DFT results

tetragonal ScNaTe2 (P-421m) by PBEsol (remark: doubtful) → effective mass of electrons 0.54 m0
Al5P2As2Sb (R3m) by r²SCAN+SOC → effective mass of electrons 0.33 m0
KLa2TaS4O2 (P-1) by vdW-DF2 → effective mass of electrons 0.93 m0
rhombohedral Cd2YAsO6 (R3) by r2SCAN → effective mass of electrons 0.30 m0
tetragonal ScGa2AlN4 (I-4) by HSE06 → effective mass of electrons 0.38 m0
La5NaS8 (I-4) by r2SCAN → effective mass of electrons 0.74 m0
triclinic RbScZnBrCl5 (P1) by PBEsol (remark: doubtful) → effective mass of electrons 1.58 m0
tetragonal Ca2SiTe4 (I-42m) by PBEsol → effective mass of electrons 0.62 m0
tetragonal In2Al2AsSb3 (P-4m2) by HSE06 → effective mass of electrons 0.07 m0
orthorhombic PbHgSTe (Pmm2) by PBEsol+D3(BJ) → effective mass of electrons 0.41 m0
rhombohedral Pb4SnSSe4 (R3m) by r2SCAN (remark: doubtful) → effective mass of electrons 0.14 m0
monoclinic Ba4Zn2As3P (Cm) by r2SCAN → effective mass of electrons 0.50 m0
LiMgGaO3 (Imm2) by PBEsol → effective mass of electrons 0.33 m0
rhombohedral Pb4SnSe2Te3 (R3m) by HSE06 (remark: doubtful) → effective mass of electrons 0.14 m0
monoclinic Na2LaBiSe4 (P2/m) by PBEsol (remark: doubtful) → effective mass of electrons 0.25 m0
rhombohedral Ba3La2Y2O9 (R3) by MGGAC → effective mass of electrons 0.64 m0